DFT results

Task: estimate the DFT (r2SCAN) result for Br:CdS in the wurtzite (P6₃mc) structure at [Br] = 5.5×10²⁰ cm⁻³, i.e. 2.78% of the S sites (uncharged dopants in a regular array, lattice held at its r2SCAN+rVV10 size and shape before doping, 3m symmetry at the dopant) (remark: not checked against measurements).
Answer: mean nearest-neighbor distance of Br 2.833 Å, shortest nearest-neighbor distance of Br 2.826 Å, longest nearest-neighbor distance of Br 2.855 Å, displacement of Br from the lattice site 0.01 Å and mean nearest-neighbor distance of the replaced atom in the undoped host 2.534 Å